Calculated properties

We ran DFT (r2SCAN) on SmThMg2 [Fm-3m] (remark: 4f moments left out) and found that its net magnetic moment is 0.00 μB per atom.

We ran r2SCAN+rVV10 on Pd3Tl2S2 [R-3m] and found that its density is 9.54 g/cm³, its energy above competing phases is -29 meV/atom, its cohesive energy is 3.88 eV/atom and its states at Fermi level is 0.46 per eV per atom.

When SrAl2Se4 [Cccm] is calculated with hybrid DFT (HSE06), the calculated least direct gap is 3.92 eV.

When Sr2CuSi [P63/mmc, No. 194] is calculated with r2SCAN+rVV10, the volume is 31.2 Å³ per atom.